DFT results

* TiSnTe4 (P3m1), (0001) in-plane biaxial strain of -0.75%: LDA atomic volume 27 Å3/atom